## CsCl-type SiRu, +1.6% biaxial (001) strain at constant perpendicular cell length
AM05 results
lowest optical phonon at the zone centre (negative if imaginary): 218.6 cm⁻¹

## CdHgTe₂ in Pmn2₁
Stillinger-Weber (force field) results
lowest optical phonon at the zone centre (negative if imaginary): 42.82 cm⁻¹

## Ti₆AlN₇ in C2/m
GGA-PBE results
lowest optical phonon at the zone centre (negative if imaginary): 194.1 cm⁻¹

## AsTe in Fm-3m, +0.5% biaxial strain in the (001) plane
GGA-PBEsol results
lowest optical phonon at the zone centre (negative if imaginary): 148.1 cm⁻¹

## 2H-AgGaO₂, (0001) biaxial strain, ε = -2.4%
PET-MAD-S 1.6+D3(BJ) (machine-learned potential) results
lowest optical phonon at the zone centre (negative if imaginary): 30.57 cm⁻¹

## AgInSn in I4mm
MACE-MPA-0 (machine-learned potential) results
lowest optical phonon at the zone centre (negative if imaginary): 38.12 cm⁻¹

## Ca₂ScTaO₆ in P4/mmm
r2SCAN+D3(BJ) results
lowest optical phonon at the zone centre (negative if imaginary): -131.7 cm⁻¹

## Ti₂WMoAl₁₂ in P4/mmm
EAM (force field) results
remark: doubtful: it relaxed to a cell whose proportions differ from the given one's by over 8%
lowest optical phonon at the zone centre (negative if imaginary): 44.33 cm⁻¹

## Zr₃N₄ in I-43d
MACE-MPA-0 (machine-learned potential) results
lowest optical phonon at the zone centre (negative if imaginary): 70.84 cm⁻¹

## LaBiSc₂O₆ in P4/mmm
SevenNet-l3i5 (machine-learned potential) results
lowest optical phonon at the zone centre (negative if imaginary): -210.6 cm⁻¹

## Ge3SiO8 in C2/m
GGA-PBE results
lowest optical phonon at the zone centre (negative if imaginary): 171.1 cm⁻¹
mean electronic relative permittivity: 4.217
long-wavelength refractive index (mean over directions): 2.054

## LiScHfZrO6 in I-4
SevenNet-l3i5 (machine-learned potential) results
lowest optical phonon at the zone centre (negative if imaginary): -237.2 cm⁻¹

## trigonal Te in P3221, +1.6% uniaxial strain along [11-20]
r2SCAN+D3(BJ)-ATM results
lowest optical phonon at the zone centre (negative if imaginary): 86.08 cm⁻¹

## GaTe, two-dimensional structure, isotropic in-plane strain of -1%
PET-MAD-S 1.6 (machine-learned potential) results
lowest optical phonon at the zone centre (negative if imaginary): 44.91 cm⁻¹

## HfZrO₄ in P-4m2
GGA-PBEsol results
lowest optical phonon at the zone centre (negative if imaginary): 98.34 cm⁻¹
mean electronic relative permittivity: 5.365
long-wavelength refractive index (mean over directions): 2.316
birefringence (extraordinary less ordinary index): -0.115

## LiOH in R3m, uniaxially strained by -4.5% along [0001], zero transverse strain
GGA-PBEsol results
lowest optical phonon at the zone centre (negative if imaginary): 382.3 cm⁻¹
mean electronic relative permittivity: 2.670

## WS₂, two-dimensional structure
GGA-PBE results
lowest optical phonon at the zone centre (negative if imaginary): 283.7 cm⁻¹

## NbTe2, sheet
MS2 results
lowest optical phonon at the zone centre (negative if imaginary): 105.7 cm⁻¹

## GeSi3 in Fmm2, -1.5% uniaxial strain along [001]
Tersoff (force field) results
lowest optical phonon at the zone centre (negative if imaginary): 206.2 cm⁻¹

## IrPtSi₂ in Pmn2₁
MACE-MPA-0 (machine-learned potential) results
lowest optical phonon at the zone centre (negative if imaginary): 52.84 cm⁻¹

## Li₂TiF₆ in P4₂/mnm
GGA-PBE results
lowest optical phonon at the zone centre (negative if imaginary): 76.24 cm⁻¹
mean electronic relative permittivity: 2.425
long-wavelength refractive index (mean over directions): 1.557
birefringence (extraordinary less ordinary index): 0.020

## CrTi2HfN4 in Pmmm
MACE-MPA-0 (machine-learned potential) results
lowest optical phonon at the zone centre (negative if imaginary): 113.7 cm⁻¹

## Ta2MoSi6 in Immm
PET-OMat-S (machine-learned potential) results
lowest optical phonon at the zone centre (negative if imaginary): 136.7 cm⁻¹

## Mg2SSe in R-3m
GGA-PBEsol results
lowest optical phonon at the zone centre (negative if imaginary): 135.6 cm⁻¹